Calculated properties

DFT-PBEsol predicts that MgCdCl₄ (I-4) (remark: doubtful) has a hole mass (harmonic mean over directions) of 1.547 m_e.
PBE+D3(BJ) predicts that Zn₃MgO₄ (Amm2) (-3.6% biaxial strain parallel to (010), zero out-of-plane strain) has a hole mass (harmonic mean over directions) of 0.706 m_e, an energy relative to the unstrained cell of 32.66 meV/atom and a mean in-plane stress, positive in tension of -12.57 GPa.
DFT-PBEsol predicts that NbTaLi₂O₆ (R-3) (+1.5% biaxial strain parallel to (0001)) has a hole mass (harmonic mean over directions) of 1.775 m_e, an energy relative to the unstrained cell of 3.209 meV/atom and a mean in-plane stress, positive in tension of 3.544 GPa.
DFT-r2SCAN gives Cd₆SeSTe₄ (P3) (under uniaxial strain of +1.2% in the [1-100] direction) a hole mass (harmonic mean over directions) of 0.257 m_e, an energy relative to the unstrained cell of 0.521 meV/atom and a uniaxial stress, positive in tension of 0.471 GPa.
DFT-PBEsol predicts that Zr₃SiO₈ (P-43m) (remark: doubtful) has a hole mass (harmonic mean over directions) of 2.805 m_e.
DFT-PBE predicts that NbTaAl₂N₄O₂ (P1) (uniaxial ε_[100] = -2.4%, ε_⊥ = 0) (remark: doubtful) has a hole mass (harmonic mean over directions) of 2.223 m_e.
DFT-PBEsol gives GeSi₃ (Cm) (under uniaxial strain of -0.5% in the [100] direction) a hole mass (harmonic mean over directions) of 0.200 m_e, an energy relative to the unstrained cell of 0.241 meV/atom and a uniaxial stress, positive in tension of -0.738 GPa.
vdW-DF2 gives cubic perovskite RbPbCl3 (Pm-3m) (at 2 GPa) a hole mass (harmonic mean over directions) of 0.172 m_e.
DFT (LDA) gives InB₇N₈ (Imm2) a hole mass (harmonic mean over directions) of 0.808 m_e.
DFT-PBE predicts that MgBaS₂ (R-3m) has a hole mass (harmonic mean over directions) of 0.468 m_e.
AM05 gives Sn₂GeSiO₈ (Cmm2) (-1% biaxial strain parallel to (001)) a hole mass (harmonic mean over directions) of 1.537 m_e, an energy relative to the unstrained cell of 2.007 meV/atom and a mean in-plane stress, positive in tension of -3.189 GPa.
DFT (LDA) predicts that SnSiO4 (C2221) has a hole mass (harmonic mean over directions) of 2.788 m_e and a highest zone-centre vibration of the computed cell of 1040 cm⁻¹.
DFT (LDA) gives ZnCaCd₂Mg₂O₆ (Cm) (remark: doubtful) a hole mass (harmonic mean over directions) of 2.487 m_e.
DFT-PBE predicts that AlIn₃As₄ (Pmm2) (in the In₃AlP₄ lattice) has a hole mass (harmonic mean over directions) of 0.105 m_e.
DFT-PBEsol gives wurtzite MgTe (P63mc) (+3% biaxial strain in the (10-10) plane, other dimensions held) a hole mass (harmonic mean over directions) of 0.482 m_e.
DFT-PBEsol gives ScSbSTe₂ (Pm) a hole mass (harmonic mean over directions) of 0.619 m_e.
SCAN predicts that SnCSi₂O₈ (C2) (-1.5% biaxial strain parallel to (001)) (remark: doubtful) has a hole mass (harmonic mean over directions) of 3.572 m_e.
DFT-PBEsol predicts that Zn₆MgO₇ (R3m) (+1% biaxial strain parallel to (0001)) has a hole mass (harmonic mean over directions) of 0.505 m_e, an energy relative to the unstrained cell of 1.673 meV/atom and a mean in-plane stress, positive in tension of 2.441 GPa.
DFT-PBEsol gives a sheet of GaTe (-1% in-plane biaxial strain) a hole mass (harmonic mean over directions) of 0.180 m_e, an energy relative to the unstrained cell of 1.987 meV/atom and a mean in-plane stress, positive in tension of -0.801 N/m.
DFT-PBEsol predicts that ScInN2 (Cm) (-3.6% uniaxial strain along [100], other dimensions held) has a hole mass (harmonic mean over directions) of 0.900 m_e and a uniaxial stress, positive in tension of -14.15 GPa.
DFT-PBEsol predicts that PbAg₂GeSe₄ (Ama2) has a hole mass (harmonic mean over directions) of 0.566 m_e.
DFT-PBEsol predicts that SnLa₂SrO₆ (P2₁/c) (remark: doubtful) has a hole mass (harmonic mean over directions) of 1.773 m_e.
mBJ predicts that Ta₂LuLaO₈ (P2) (in the YLuTa₂O₈ lattice) has a hole mass (harmonic mean over directions) of 2.721 m_e.
RPBE predicts that Na₂TeO₃ (Pma2) (under uniaxial strain of +1.5% in the [100] direction) has a hole mass (harmonic mean over directions) of 1.855 m_e.